{"compound": "Cl at the Σ19 (116) symmetric tilt grain boundary about [1-10] in bcc Mo", "system": "solute coverage of one atom per 0.61 nm²", "method": "PBEsol", "remark": "only its sign in r2SCAN was checked against measurements", "Rice-Wang change in the work of separation per solute atom (negative if embrittling) (solute at its most stable site on either fracture surface) [eV]": -2.87}
{"compound": "gas-phase reaction e + IrBr(CO)2 → Ir(CO)2 + Br⁺ + 2e", "method": "PBE0-D3(BJ)//ωB97X-D3(BJ)", "remark": "not checked against measurements; includes a large, rough spin-orbit shift", "thermochemical threshold energy at 0 K [eV]": 15.23}
{"compound": "clean (0001) surface of ruthenium", "system": "reaction [C7H5O]* + Ru(tmm)(CO)3 → [C7H5O]Ru(tmm)(CO)2* + CO (Ru(tmm)(CO)3 = tricarbonyl(trimethylenemethane)ruthenium) at a full inhibitor layer of benzaldehyde (bound by benzaldehyde → C7H5O* + ½ H2; 2.5 per nm²), surface cell area 1.57 nm², p = 10 Pa", "method": "transition-state theory on optB88-vdW//r²SCAN+rVV10", "remark": "not checked against measurements; an unconfirmed saddle; with estimated vibrations", "log10 of the net rate per site in s⁻¹, ignoring competing reactions (150 °C)": -11.2, "log10 of the net rate per site in s⁻¹, ignoring competing reactions (250 °C)": -9.3, "log10 of the net rate per site in s⁻¹, ignoring competing reactions (350 °C)": -8.0}
{"compound": "gas-phase dissociation Ga(acac) → Ga + acac", "system": "acac: acetylacetonato", "method": "r²SCAN-D4//ωB97X-D3(BJ)", "remark": "not checked against measurements", "bond dissociation energy at 0 K [eV]": 4.32}
{"compound": "gas-phase dissociative ionization e⁻ + Nb(NtBu)Cl3 → Nb(NtBu)Cl2 + Cl⁺ + 2 e⁻", "method": "B2GP-PLYP-D3(BJ)//ωB97X-D3(BJ)", "remark": "not checked against measurements", "thermochemical threshold energy at 0 K [eV]": 17.59}
{"compound": "AlH2(N(CH3)2) on the Al-terminated RuAl(100) surface", "method": "detailed balance with unit sticking on optB88-vdW//rev-vdW-DF2", "remark": "the same calculation in rev-vdW-DF2 missed its lab check on binding energies", "log10 of the desorption rate constant in s⁻¹ (200 °C)": -9.8, "log10 of the desorption rate constant in s⁻¹ (300 °C)": -4.9, "log10 of the desorption rate constant in s⁻¹ (400 °C)": -1.5}
{"compound": "substitutional N on the O site in amorphous In-Zn-O (In:Zn = 1:5)", "system": "O site, d(O–Zn) = 1.96, 1.98, 2.00 Å and d(O–In) = 2.23 Å in the defect-free cell", "method": "HISS", "remark": "a learned potential made the glass; not checked against measurements, and a related check on crystals missed; a single hole may be bound too weakly; one site in one model", "transition level below conduction band (+1/0) [eV]": 1.42, "transition level below conduction band (0/-1) [eV]": 0.87, "transition level above valence band (+1/0) [eV]": 1.40, "transition level above valence band (0/-1) [eV]": 1.94}
{"compound": "low-density amorphous InGaZnO4 (5.53 g/cm³)", "system": "96 O atoms, quenched structure 7, no defects", "method": "LAK on r²SCAN geometries", "remark": "such values missed their lab check; a learned potential made the glass", "mean size of the quadrupole coupling C_Q of ¹⁷O (over all) [MHz]": 3.54, "mean size of the quadrupole coupling C_Q of ¹⁷O (over the 53 bonded to 3 metals) [MHz]": 4.43, "mean size of the quadrupole coupling C_Q of ¹⁷O (over the 42 bonded to 4 metals) [MHz]": 2.39}
{"compound": "cubic LiRuIn2", "space_group": "Fm-3m", "system": "r2SCAN lattice parameters and atomic positions", "method": "PBEsol", "ballistic conductance per area (across the (001) plane) [×10¹⁵ S/m²]": 0.765, "ballistic conductance per area (across the (110) plane) [×10¹⁵ S/m²]": 0.751, "ballistic conductance per area (across the (111) plane) [×10¹⁵ S/m²]": 0.740}
{"compound": "the gas-phase ion-pair formation e⁻ + SeH(SiMe3) → SeH⁻ + SiMe3⁺ + e⁻", "method": "PBE0-D3(BJ)//ωB97X-D3(BJ)", "remark": "not checked against measurements", "thermochemical threshold energy at 0 K [eV]": 7.62}
{"compound": "amorphous phase of In-Ga-Zn-O with 4:2:3 cation stoichiometry", "system": "O atom (bonded to 2 In and 1 Zn; 2.98 Å from the defect) at interstitial H (charge +1; as a hydroxyl; nearest metals Zn at 2.4 Å, In at 2.5 Å, Zn at 2.6 Å, In at 2.7 Å and Ga at 3.0 Å)", "method": "r2SCAN", "remark": "such values missed their lab check; a learned potential made the glass", "quadrupole coupling C_Q of ¹⁷O [MHz]": 4.12, "field-gradient asymmetry η": 0.26}
{"compound": "amorphous oxide of In and Zn in the atomic ratio 1:1", "system": "O atom (bonded to 3 In; to 3 In and 1 Zn without the defect; 2.42 Å from the defect) at an O vacancy (charge +2; the missing O was bonded to 4 In; nearest metals In at 2.1 Å, In at 2.3 Å, In at 2.3 Å, In at 2.6 Å and Zn at 3.0 Å)", "method": "r2SCAN", "remark": "not checked against measurements; a learned potential made the glass; without the cell's charged background, about 0.2 eV higher per unit of positive charge; with the core hole its sign may differ", "initial-state O 1s binding-energy shift (relative to its element's mean in the defect-free film) [eV]": 0.10, "initial-state O 1s binding-energy shift (relative to the same atom without the defect) [eV]": -0.22}